{"formula": "La2YCu6", "sg": "P6/mmm", "xc": "DFT-r2SCAN", "ΔEf [eV atom⁻¹]": -0.20}